Compound & Symmetry & Functional & Remark & Result & lab value \\
\hline
AlBNSb & P-6m2 & PBE+D3(BJ) & - & C44 15.88 GPa & - \\
GaInAsBi & R3m & LDA & doubtful & C44 21.65 GPa; Voigt-Reuss-Hill Poisson ratio ν_VRH 0.298; longitudinal wave speed c_L in a polycrystal 3.556 km s⁻¹; shear sound speed (polycrystalline) 1.907 km s⁻¹; Debye temperature from elastic constants 205.3 K & - \\
Ir4GeSi3 & R3 & SevenNet-0 (machine-learned potential) & - & C44 9.04 GPa & - \\
Sr & Im-3m & WC & - & C44 16.93 GPa; Voigt-Reuss-Hill Poisson ratio ν_VRH 0.253 & Sr (Fm-3m): Poisson's ratio = 0.284 \\
ScYN2 & P4/mmm & PBEsol & doubtful & C44 140.5 GPa; Voigt-Reuss-Hill Poisson ratio ν_VRH 0.199; longitudinal wave speed c_L in a polycrystal 8.448 km s⁻¹; shear sound speed (polycrystalline) 5.182 km s⁻¹; Debye temperature from elastic constants 727.1 K & - \\
V2SiN2S2 & P-6m2 & PBEsol & doubtful & C44 132.0 GPa; Voigt-Reuss-Hill Poisson ratio ν_VRH 0.245; longitudinal wave speed c_L in a polycrystal 8.917 km s⁻¹; shear sound speed (polycrystalline) 5.180 km s⁻¹; Debye temperature from elastic constants 761.7 K & - \\
HfGeO4 & P-42_1m & SevenNet-0 (machine-learned potential) & - & C44 96.14 GPa; Voigt-Reuss-Hill Poisson ratio ν_VRH 0.283; longitudinal wave speed c_L in a polycrystal 6.531 km s⁻¹; shear sound speed (polycrystalline) 3.593 km s⁻¹; Debye temperature from elastic constants 532.3 K & - \\
ZrZn3 & Pm-3m & r²SCAN & - & C44 78.34 GPa; Voigt-Reuss-Hill Poisson ratio ν_VRH 0.300; longitudinal wave speed c_L in a polycrystal 4.864 km s⁻¹; shear sound speed (polycrystalline) 2.601 km s⁻¹; Debye temperature from elastic constants 340.1 K & - \\
Ti2Nb2MoC5 & R-3m & MACE-MPA-0 (machine-learned potential) & - & C44 213.6 GPa; Voigt-Reuss-Hill Poisson ratio ν_VRH 0.254; longitudinal wave speed c_L in a polycrystal 8.927 km s⁻¹; shear sound speed (polycrystalline) 5.127 km s⁻¹; Debye temperature from elastic constants 768.7 K & - \\
AgBaGaF6 & P312 & PET-MAD-S 1.6 (machine-learned potential) & - & C44 24.89 GPa & - \\
BiSbSeTe2 & R3m & PET-MAD-S 1.6+D3(BJ) (machine-learned potential) & - & C44 20.73 GPa; Voigt-Reuss-Hill Poisson ratio ν_VRH 0.250 & - \\
Hf3MoC4 & R-3m & PET-MAD-S 1.6 (machine-learned potential) & - & C44 192.7 GPa; Voigt-Reuss-Hill Poisson ratio ν_VRH 0.220; longitudinal wave speed c_L in a polycrystal 6.285 km s⁻¹; shear sound speed (polycrystalline) 3.764 km s⁻¹; Debye temperature from elastic constants 544.4 K & - \\